[r2SCAN] Zr2AuGa2 (P4/mbm): per-atom electron population of the occupied Zr(4d) states = 3.1, DOS-weighted average of E − E_F over occupied Zr 4d states = -2.09 eV, per-atom electron population of the occupied Au(5d) states = 9.4, DOS-weighted average of E − E_F over occupied Au 5d states = -5.44 eV, per-atom electron population of the occupied Ga(4s) states = 1.1, DOS-weighted average of E − E_F over occupied Ga 4s states = -7.31 eV
[r2SCAN+rVV10] C16H13NO2 (P-1): per-atom electron population of the occupied N(2p) states = 3.4, normalized first moment of the occupied N 2p projected density of states about the VBM = -4.72 eV
[r2SCAN] Y5CSe4 (#139): per-atom electron population of the occupied Y(4d) states = 2.1, per-atom electron population of the occupied C(2p) states = 3.4, DOS-weighted average of E − E_F over occupied C 2p states = -1.98 eV, per-atom electron population of the occupied Se(4p) states = 4.6, DOS-weighted average of E − E_F over occupied Se 4p states = -4.92 eV
[r2SCAN] AuAl intermetallic (#62): per-atom electron population of the occupied Au(5d) states = 9.6, DOS-weighted average of E − E_F over occupied Au 5d states = -5.95 eV, per-atom electron population of the occupied Al(3p) states = 2.3, DOS-weighted average of E − E_F over occupied Al 3p states = -4.44 eV
[r2SCAN+rVV10] C10H9FN2O4 (#2): per-atom electron population of the occupied N(2p) states = 2.5, normalized first moment of the occupied N 2p projected density of states about the VBM = -6.44 eV, per-atom electron population of the occupied F(2p) states = 5.2, normalized first moment of the occupied F 2p projected density of states about the VBM = -6.19 eV
[r2SCAN] Ba4Au3Al intermetallic (#25): per-atom electron population of the occupied Ba(5p) states = 6.0, DOS-weighted average of E − E_F over occupied Ba 5p states = -14.32 eV, per-atom electron population of the occupied Au(5d) states = 9.8, DOS-weighted average of E − E_F over occupied Au 5d states = -4.67 eV, per-atom electron population of the occupied Al(3p) states = 3.0, DOS-weighted average of E − E_F over occupied Al 3p states = -1.50 eV
[r2SCAN+U] sodium nickel carbonophosphate (#11): per-atom electron population of the occupied O(2p) states = 5.0, normalized first moment of the occupied O 2p projected density of states about the VBM = -2.99 eV
[r2SCAN+U] NaCr2ThO8 (I-4m2): per-atom electron population of the occupied Cr(3d) states = 3.9, normalized first moment of the occupied Cr 3d projected density of states about the VBM = -5.53 eV, per-atom electron population of the occupied Th(6d) states = 1.3, normalized first moment of the occupied Th 6d projected density of states about the VBM = -5.00 eV, per-atom electron population of the occupied Th(5f) states = 0.6, normalized first moment of the occupied Th 5f projected density of states about the VBM = -3.90 eV
[r2SCAN] La3Ge4 (lanthanum germanide) (#71): per-atom electron population of the occupied La(5d) states = 2.2, DOS-weighted average of E − E_F over occupied La 5d states = -2.01 eV, per-atom electron population of the occupied La(4f) states = 0.1, DOS-weighted average of E − E_F over occupied La 4f states = -1.56 eV, per-atom electron population of the occupied Ge(4s) states = 1.3, DOS-weighted average of E − E_F over occupied Ge 4s states = -8.66 eV
[r2SCAN] ScTaMn4 intermetallic (#160): per-atom electron population of the occupied Sc(3d) states = 2.0, DOS-weighted average of E − E_F over occupied Sc 3d states = -1.84 eV, per-atom electron population of the occupied Ta(5d) states = 4.1, DOS-weighted average of E − E_F over occupied Ta 5d states = -2.01 eV, per-atom electron population of the occupied Mn(3d) states = 5.8, DOS-weighted average of E − E_F over occupied Mn 3d states = -2.56 eV
[r2SCAN+rVV10] C13H9N3O (#9): per-atom electron population of the occupied C(2p) states = 2.7, normalized first moment of the occupied C 2p projected density of states about the VBM = -5.14 eV, per-atom electron population of the occupied H(1s) states = 0.7, normalized first moment of the occupied H 1s projected density of states about the VBM = -6.30 eV, per-atom electron population of the occupied O(2p) states = 4.6, normalized first moment of the occupied O 2p projected density of states about the VBM = -5.10 eV
[r2SCAN+U] CaLaCuGaO5 (Cm): per-atom electron population of the occupied La(5d) states = 1.2, normalized first moment of the occupied La 5d projected density of states about the VBM = -3.49 eV, per-atom electron population of the occupied La(4f) states = 0.2, normalized first moment of the occupied La 4f projected density of states about the VBM = -2.52 eV, per-atom electron population of the occupied Cu(3d) states = 9.2, normalized first moment of the occupied Cu 3d projected density of states about the VBM = -3.58 eV